First-principles data

(201) Nb$_2$MoB$_2$ surface [P4/mbm, #127]; r2SCAN meta-GGA; WF: 4.40 eV
AlSiCN [Pmn2$_1$, #31]; r2SCAN meta-GGA; density: 3.24 g/cm^3; formation energy with respect to competing phases: 53 meV per atom; cohesion energy: 6.08 eV atom⁻¹
ZrFeSi [Pnma, #62]; r2SCAN meta-GGA; E$_f$: -0.70 eV atom⁻¹
(31-1) Mg$_6$AgIn$_3$ surface [P2$_1$/m, #11]; r2SCAN meta-GGA (remark: on (31−1), nearest to Mg); DFT-r2SCAN reaction barrier for H$_2$ dissociation starting from the free molecule and clean surface: 0.805 eV; DFT-r2SCAN transition-state energy for bond cleavage in H$_2$: 0.80 eV
AgTi8O12(SO4)7 [P1]; HSE06 hybrid DFT; calculated smallest direct gap: 2.60 eV
Zr$_5$In$_3$ [P6$_3$/mcm, #193]; r2SCAN meta-GGA; mean atomic volume: 23.0 Å³/atom
ZrSiPo [P4/nmm, #129]; r2SCAN meta-GGA; net magnetic moment μ: 0.00 μB per atom
(112) Zr$_4$IrCu surface [I422, #97]; r2SCAN meta-GGA; WF: 3.72 eV
Heusler Ni2TiGa [Fm-3m], (331) surface, no spin; r2SCAN meta-GGA; WF: 3.97 eV
PbS2 [I4/mcm]; r2SCAN meta-GGA; density: 6.29 g/cm^3; formation energy with respect to competing phases: 44 meV per atom
Ag2CdGeTe4 [I-4]; r2SCAN+rVV10; net magnetic moment μ: 0.00 μB per atom
LiAc$_2$TaO$_6$ [P2$_1$/c, #14]; the study of doping limits (r2SCAN, against HSE06's band edges); lowest Fermi level attainable by p-type doping, referenced to the VBM: 1.59 eV; n-type Fermi-level pinning position below the conduction band edge: 0.80 eV